DFT results

Task: estimate the hybrid DFT (HSE06) result for the F$_{\mathrm{i}}$ defect in InYF$_{6}$ (space group No. 225).
Answer: (0/1+) donor level above the valence band 0.82 eV, (0/1+) donor level below the conduction band 7.47 eV, (1-/0) acceptor level above the valence band 2.70 eV and (1-/0) acceptor level below the conduction band 5.59 eV

Q: What does r2SCAN+rVV10 give for the (101) face of Ba$_{2}$As (space group No. 139) (top layer a half layer of Ba, then As)?
A: The tensile surface stress τ averaged over in-plane directions is -0.1 N/m.